I substituting for Te (site 1 of 3) in Cd8SSe2Te5 (space group Pmm2) (1 in 10) was studied in PBEsol+D3, where its calculated widest gap near the Fermi level equals 0.258 eV and its calculated gap between filled and empty levels equals 0.000 eV.